Formula & Case & Functional & Shortest bond from adsorbate Cl to surface Si [Å] \\
\hline
atomic Cl adsorbed on Ni-terminated δ-Ni2Si(100) (axes b < a < c) precovered with 15.3 Si per nm² & 1.05 nm² cell & rev-vdW-DF2 & 2.14 \\